First-principles data

Compound  Space group  System  Theory  Remark  Result
HgSnSr(11-20) surface  No. 186  7.4 Å thick layer  HSE03  doubtful: it includes the strain energy of another functional's geometry  surface energy 0.65 J/m2
GeHfV(001) surface  No. 129  21.6 Å thick layer  r²SCAN+SOC  -  surface energy 2.35 J/m2
ordered Ge0.6Si0.4  No. 141  neutral native germanium interstitial, 30-atom simulation cell, Ge-rich chemical potentials  DFT-PBEsol  -  defect formation energy 3.04 eV
ordered Mg0.5Hg0.5I  -  (11-20) film, ≈8-Å-thick layer with the outermost I substituted by Br, indices in the ordered crystal's lattice basis  HISS  -  theoretical smallest direct gap 2.522 eV
VRu3  P63/mmc  (10-10) surface, 4.7 Å film  DFT (r2SCAN)  -  work function 4.78 eV
AsBr2IZn3  No. 6  neutral vacant zinc site (next to 1 As and 3 Br), cell size N_atoms = 28  DFT-PBEsol  doubtful: the moment doesn't fit the electron count, so bands are partly filled on this k-mesh  net spin moment of the cell 1.345 μB; largest spin moment on one atom 0.440 μB
CuSn2(100) surface  No. 62  10.7 Å thick layer  DFT (r2SCAN)  -  work function 4.40 eV
HfIrNiRh  No. 47  neutral nickel antisite on the iridium site, cell size N_atoms = 32  optB88-vdW  -  density of states within about 0.4 eV of the Fermi level 0.885 states/eV per atom
HgNaPS4  No. 82  -  DFT-PBEsol  -  energy of formation -0.47 eV/atom
Cu2Ni2Ru  No. 166  -  WC  doubtful: it includes the strain energy of another functional's geometry  energy of formation 0.09 eV/atom
FeIn2Y6  No. 189  neutral indium antisite on the yttrium site (14-fold site), cell size N_atoms = 27  HISS  -  density of states within about 0.4 eV of the Fermi level 0.563 states/eV per atom; spin polarisation near the Fermi level 11.91 %; net spin moment of the cell 1.268 μB; largest spin moment on one atom 2.840 μB
PdSi3Sr  No. 107  -  DFT (LDA)  -  density of states within about 0.2 eV of the Fermi level 0.332 states/eV per atom